DFT results

Q: What does r²SCAN give for LaMnN2 (Pmmn) (species: B)?
A: The energy given off on taking up solid B is 1.78 eV per B atom and the mass that the first step takes up as B is 3.2 %.